Simulation summary

When Ti$_{3}$NiPt$_{2}$ intermetallic in Cmmm is calculated with r2SCAN meta-GGA, the K$_{0}$ is 194 GPa. When La$_{2}$Pd$_{9}$Ag intermetallic in P4/mmm is calculated with r2SCAN meta-GGA, the K$_{0}$ is 126 GPa. We ran r2SCAN meta-GGA on ZrWAl$_{6}$ intermetallic in P4/mmm and found that its K$_{0}$ is 132 GPa. We ran r2SCAN+rVV10 on the barium bismuth selenide Ba$_{6}$BiSe$_{4}$ in Cmcm and found that its K$_{0}$ is 32 GPa. We ran r2SCAN meta-GGA on MgTi5Zn6 in Immm and found that its K$_{0}$ is 104 GPa. When C$_{2}$H$_{2}$KN$_{9}$ in P2$_{1}$/c is calculated with r2SCAN+rVV10, the K$_{0}$ is 22 GPa. When Ba$_{2}$CoSi$_{2}$O$_{7}$ in P$\bar{4}$2$_{1}$m is calculated with r2SCAN+U, the K$_{0}$ is 93 GPa. We ran r2SCAN meta-GGA on the calcium nickel silicide Ca$_{3}$Ni$_{6}$Si$_{2}$ in Im$\bar{3}$m and found that its K$_{0}$ is 105 GPa. We ran r2SCAN meta-GGA on the cadmium uranium oxide Cd$_{2}$UO$_{5}$ in C2/c and found that its K$_{0}$ is 113 GPa. When KAl(SeO$_{4}$)$_{2}$ in P$\bar{3}$ is calculated with r2SCAN meta-GGA, the K$_{0}$ is 28 GPa. When Cs3IrH6 in Fm-3m is calculated with r2SCAN meta-GGA, the K$_{0}$ is 24 GPa. In the lab, BN (P63/mmc) shows a bulk modulus of 36.5 GPa (hexagonal (graphite-like), 300 K). We ran r2SCAN+rVV10 on hexagonal boron nitride and found that its K$_{0}$ is 144 GPa. We ran r2SCAN+rVV10 on KHg(CN)$_{2}$I in Cmcm and found that its K$_{0}$ is 19 GPa. We ran r2SCAN+rVV10 on Ba$_{8}$AgBi$_{5}$ intermetallic in I$\bar{4}$ and found that its K$_{0}$ is 26 GPa. When CaSn(SO4)2 in P-3m1 is calculated with r2SCAN meta-GGA, the K$_{0}$ is 65 GPa. When hexagonal rubidium hexafluoromanganate(IV) is calculated with r2SCAN+U, the K$_{0}$ is 26 GPa. When WFe$_{2}$Pt intermetallic in I$\bar{4}$m2 is calculated with r2SCAN meta-GGA, the K$_{0}$ is 236 GPa. When Ga5As3Te3 in Pmm2 is calculated with r2SCAN+rVV10, the K$_{0}$ is 52 GPa. We ran r2SCAN meta-GGA on ZrZn4 in Fm-3m and found that its K$_{0}$ is 101 GPa. We ran r2SCAN meta-GGA on Sr2Mg3H10 in C2/m and found that its K$_{0}$ is 45 GPa. When the mercury cadmium telluride Hg$_{3}$CdTe$_{4}$ in P$\bar{4}$3m is calculated with r2SCAN+rVV10, the K$_{0}$ is 43 GPa. When the scandium palladium germanide ScPd$_{7}$Ge$_{2}$ in I4/mmm is calculated with r2SCAN meta-GGA, the K$_{0}$ is 158 GPa. We ran r2SCAN meta-GGA on the lanthanum rhodium antimonide LaRhSb in Pnma and found that its K$_{0}$ is 98 GPa. We ran r2SCAN meta-GGA on SrCo2Ga2 in I4/mmm and found that its K$_{0}$ is 56 GPa.